First-principles data

Within PBEsol, a freestanding sheet of SnS is found to have an electron affinity of 3.2 eV.